Computed values

compound	space group	system	functional	average volume per atom [Å³/atom]
Al3AgTi2	Cmmm	+0.75% biaxial strain in the (010) plane	TM	16